Calculated properties

Hf2 S3 Se5 Zr2 (space group P3m1), (0001)-plane biaxial strain: +1% by LDA -> strain energy 2.208 meV/atom, ⟨σ_∥⟩ (tension positive) 1.521 GPa
lead zirconate titanate 50/50 (space group Amm2), (001)-plane biaxial strain: +1.5% by PBEsol -> strain energy 4.893 meV/atom, ⟨σ_∥⟩ (tension positive) 4.027 GPa
4H-carborundum, (0001)-plane biaxial strain: -2.4% by EDIP (force field) -> strain energy 19.72 meV/atom, ⟨σ_∥⟩ (tension positive) -13.07 GPa
P1 S3 Sn1 (space group P21/c), biaxially strained by +1.5% in the (001) plane, cell otherwise fixed by PET-OMat-S (machine-learned potential) -> strain energy 1.521 meV/atom, ⟨σ_∥⟩ (tension positive) 0.620 GPa
ordered Hf0.5Zr0.5O2 (space group I41/a), (001)-plane biaxial strain: +3% by PBE -> strain energy 32.83 meV/atom, ⟨σ_∥⟩ (tension positive) 14.54 GPa
strontium titanium oxide (space group Amm2), (010)-plane biaxial strain: -2% by PBE -> strain energy 10.91 meV/atom, ⟨σ_∥⟩ (tension positive) -7.163 GPa
ordered InP0.5As0.5 (space group P-4m2), (110)-plane biaxial strain: +2% by PBE -> strain energy 4.796 meV/atom, ⟨σ_∥⟩ (tension positive) 1.393 GPa
PtFeCo3Ni3 (space group P4mm), -0.5% biaxial strain in the (001) plane by PET-OMat-S (machine-learned potential) -> strain energy 0.456 meV/atom, ⟨σ_∥⟩ (tension positive) -1.274 GPa
ordered PbS0.5Se0.5 (space group R-3m), (0001)-plane biaxial strain: +3% by PET-MAD-S 1.6 (machine-learned potential) -> strain energy 10.19 meV/atom, ⟨σ_∥⟩ (tension positive) 1.932 GPa
K2 Nb1 O6 Ta1 (space group P4/mmm), under +1.5% shear between [110] and [001] by PET-OMat-S (machine-learned potential) -> strain energy 0.848 meV/atom, shear stress 1.375 GPa
Hf2 Mo1 Si2 Ti1 (space group P21/m), (010)-plane biaxial strain: -2.4% by MACE-MPA-0 (machine-learned potential) -> strain energy 15.01 meV/atom, ⟨σ_∥⟩ (tension positive) -5.654 GPa
Bi4 Sb2 Se1 Te5 (space group P3m1), biaxially strained by +3% in the (0001) plane, cell otherwise fixed by PBE+D3(BJ) -> strain energy 17.35 meV/atom, ⟨σ_∥⟩ (tension positive) 2.707 GPa
Heusler FeCo2In (space group Fm-3m), +1% uniaxial strain along [111] by PET-OMat-S (machine-learned potential) -> strain energy 0.888 meV/atom, stress along the uniaxial loading direction (positive for tension) 2.095 GPa
anti-Ruddlesden-Popper Sr4Sb2O (space group I4/mmm), +6.75% shear strain between [100] and [001] by PBEsol -> strain energy 10.46 meV/atom, shear stress 1.654 GPa
β-tetrabromosilane, -0.75% [001] uniaxial strain by rev-vdW-DF2 -> strain energy 0.177 meV/atom, stress along the uniaxial loading direction (positive for tension) -0.092 GPa
Ge2Bi2Te5 (space group Cm), -3% uniaxial strain along [010] by SevenNet-l3i5 (machine-learned potential) -> strain energy 9.889 meV/atom, stress along the uniaxial loading direction (positive for tension) -3.236 GPa
cubic perovskite SrNbO3 (space group Pm-3m), (001)-plane biaxial strain: -0.5% by PBE -> strain energy 0.834 meV/atom, ⟨σ_∥⟩ (tension positive) -1.826 GPa
manganese monosulfide (space group I-4m2), (001)-plane biaxial strain: -1% by PET-OMat-S (machine-learned potential) (remark: doubtful) -> strain energy 0.570 meV/atom, ⟨σ_∥⟩ (tension positive) -0.438 GPa
L10 NiFe (space group P4/mmm), +1.5% strain along [100], no Poisson relaxation by EAM (force field) -> strain energy 3.588 meV/atom, stress along the uniaxial loading direction (positive for tension) 7.175 GPa
Mg4SiGe (space group R-3m), +1.6% biaxial strain in the (0001) plane by PBE -> strain energy 4.068 meV/atom, ⟨σ_∥⟩ (tension positive) 1.854 GPa
stishovite (silicon dioxide) (space group P42/mnm), +2.4% [110] uniaxial strain by r2SCAN -> strain energy 7.695 meV/atom, stress along the uniaxial loading direction (positive for tension) 12.70 GPa
hafnium dioxide (space group C2/m), (100)-plane biaxial strain: +0.8% by r2SCAN -> strain energy 1.550 meV/atom, ⟨σ_∥⟩ (tension positive) 2.307 GPa
Ga2AlP3 (space group C222), +3% biaxial strain in the (010) plane, other dimensions held by GFN1-xTB (tight binding) -> strain energy 17.96 meV/atom, ⟨σ_∥⟩ (tension positive) 4.063 GPa
C2 Ta1 Ti1 (space group C2/m), +2.25% strain along [001], no Poisson relaxation by PET-OMAD-S (machine-learned potential) -> strain energy 7.360 meV/atom, stress along the uniaxial loading direction (positive for tension) 9.978 GPa
Au2 Pb1 (space group Fd-3m), (001)-plane biaxial strain: -1% by r2SCAN -> strain energy 1.644 meV/atom, ⟨σ_∥⟩ (tension positive) -1.184 GPa
brookite TiO2 (space group Pbca), +3% biaxial strain in the (100) plane, other dimensions held by PBE -> strain energy 22.06 meV/atom, ⟨σ_∥⟩ (tension positive) 9.477 GPa
ordered W0.875Mo0.125 (space group C2/m), +1.6% [010] uniaxial strain by GFN1-xTB (tight binding) -> strain energy 4.760 meV/atom, stress along the uniaxial loading direction (positive for tension) 5.404 GPa
Cd1 Mn2 Te4 Zn1 (space group Cm), (001)-plane biaxial strain: +2% by MACE-MPA-0 (machine-learned potential) -> strain energy 3.973 meV/atom, ⟨σ_∥⟩ (tension positive) 0.974 GPa
Ge3 N8 Si2 Sn1 (space group Pm), under +2.25% shear between [001] and [010] by SevenNet-0 (machine-learned potential) -> strain energy 1.186 meV/atom, shear stress 1.332 GPa
ordered Si0.5Ge0.5 (space group Pm), (001)-plane biaxial strain: +1% by Tersoff (force field) -> strain energy 2.582 meV/atom, ⟨σ_∥⟩ (tension positive) 1.928 GPa
O3 Ru1 Ti1 (space group R3c), +2% [0001] uniaxial strain by r2SCAN -> strain energy 1.662 meV/atom, stress along the uniaxial loading direction (positive for tension) 2.763 GPa
Al2 La1 O6 Y1 (space group P4/mmm), +0.8% [001] uniaxial strain by PBEsol -> strain energy 0.577 meV/atom, stress along the uniaxial loading direction (positive for tension) 2.456 GPa